DFT results

r2SCAN predicts that the (110) surface plane of bismuth manganese trioxide (BiMnO₃) (space group C2/c) (O-terminated, with Bi, O and O beneath) has a WF of 4.81 eV.

r2SCAN gives the (10-14) surface plane of germanium triphosphide (GeP₃) (space group R-3m) (terminated by 2 P, with P beneath) a WF of 5.04 eV.

r2SCAN predicts that a (10-10)-oriented ζ-Cu₁₀Sn₃ surface (space group P6₃/m) (Sn-terminated, with Cu₅Sn beneath) has a WF of 4.70 eV.

r2SCAN predicts that a (0001)-oriented hexagonal Laves phase Cr₂Ta surface (Ta-terminated, with Cr beneath) has a WF of 4.39 eV.